## La2Ni2Ge (space group C2/c)
r2SCAN meta-GGA results
magnitude of the Ni quadrupole coupling constant: 36.0 MHz
Ni NQR frequency ν_NQR (highest line): 18.3 MHz
Vzz at the Ge nucleus: 4.34 ×10²¹ V/m²
Ge-site field-gradient asymmetry parameter: 0.26
magnitude of the Ge quadrupole coupling constant: 20.6 MHz
Ge NQR frequency ν_NQR (highest line): 3.41 MHz

## Hg3Se2Br2 (space group C2/m)
HSE06 hybrid DFT results
theoretical direct band gap: 2.44 eV
theoretical band gap with SOC: 2.27 eV
theoretical minimum direct band gap with spin-orbit coupling: 2.39 eV
lab value: band gap 2.22 eV (direct)

## Na2SrCdF6 (space group P21/c)
r2SCAN meta-GGA results
m*h,b: 3.3 m_e
hole effective mass along [100]: 3.9 m_e
hole effective mass mh* normal to the (001) plane: 29 m_e

## cubic titanium disulfide (space group Fd-3m)
HSE06 hybrid DFT results
theoretical E_gap: 0.2 eV
lab value: TiS2 (1T, P-3m1): band gap 0.17 eV

## KBaVCl6 (space group P-31c)
r²SCAN+U+rVV10 results
minimum V–Cl interatomic distance: 2.40 Å
minimum Ba–Cl interatomic distance: 3.07 Å
minimum K–Cl interatomic distance: 3.09 Å

## Rh2CuBi (space group Fm-3m)
r2SCAN meta-GGA results
theoretical band gap with SOC: 0.00 eV

## RbLi2AsSe4 (space group I-42m)
r²SCAN+rVV10 results
theoretical E_gap: 1.3 eV

## CaLaON (space group P4/mmm)
r2SCAN meta-GGA results
DOS effective mass md* of the conduction band: 0.50 m_e
effective conduction band density of states (300 K): 9e+18 per cm³
ΔE to next CB: 2.25 eV
effective mass of holes: 0.63 m_e
hole density-of-states effective mass: 1.4 m_e
effective valence band density of states (300 K): 4.3e+19 per cm³

## Y3ZnC (space group Pnma)
r2SCAN meta-GGA results
average interband ε₂ between 800 and 2500 nm: 19

## MgSn4Se5 (space group R-3m)
r²SCAN+rVV10 results
incompressibility: 58 GPa

## CaAu9Bi2 (space group R-3m)
r2SCAN meta-GGA results
V/N: 21 Å3/atom

## Tl2Ca3Br8 (space group C2/m)
r²SCAN shifted to the HSE06 gap with spin–orbit coupling results
long-wavelength refractive index: 1.84
electronic dielectric constant: 3.40
n at 589 nm: 1.90
optical anisotropy Δn in the long-wavelength limit: 0.035
birefringence at 589 nm: 0.042
Vd: 22